Calculated properties

[r²SCAN+U] V2Cd2BaO8 (No. 142): magnetic moment = 0.00 μ_B/atom
[r²SCAN+rVV10] Sn16Zn8Cd7TaSb32 (No. 81) (remark: the magnetic order is undecided): magnetic moment = 0.03 μ_B/atom
[DFT (r2SCAN)] Cd4GeS6 (Cc): magnetic moment = 0.00 μ_B/atom
[r²SCAN+rVV10] SnPd5Sc (No. 123): magnetic moment = 0.00 μ_B/atom
[DFT (r2SCAN)] CuPrSi (No. 194) (remark: 4f moments left out): magnetic moment = 0.00 μ_B/atom; vs measured: CuPrSi (AlB2 type, P6/mmm): saturation moment per atom 0.673 μB
[DFT (r2SCAN)] alpha-P4S5: magnetic moment = 0.00 μ_B/atom
[r²SCAN+rVV10] GeSb4Se7 (No. 164): magnetic moment = 0.00 μ_B/atom
[DFT (r2SCAN)] Mo2VO6 (No. 136): magnetic moment = 0.00 μ_B/atom